First-principles data

According to PBEsol, the (010) surface of Ti3MoCN (space group Imm2) (4.2 Å film) has a DOS within ~0.2 eV of E_F of 0.816 states/eV per atom. At the MACE-MPA-0 (machine-learned potential) level, a Bi-on-Al substitution in Y-Ru-Al compound YRu3Al2 (space group P6/mmm) (on 1 of 12 sublattice sites) shows a substitution energy E_sub of 2.11 eV. According to PBE0, a neutral Br interstitial in wurtzite LiBr (space group P63mc) (36-atom cell) has a theoretical largest E_g near the Fermi energy of 3.429 eV, a theoretical energy of the lowest unoccupied state relative to the highest occupied state of 2.461 eV, a M_tot per cell of 1 μB and a highest spin moment of any atom of 0.367 μB. Experiment gives undoped LiBr (NaCl structure, Fm-3m) a band gap of 7.6 eV. According to PBE, ordered Ga0.5Sc1.5BN3 (space group Cm) has a hole effective mass m_h* harmonically averaged over directions of 1.291 m_e and an ω_max(Γ) of the simulation cell of 1025 cm-1.